[LDA] PbCd2ZnSe4 in Pm, Pm ordering, 62% unlike pairs: theoretical band gap = 0.49 eV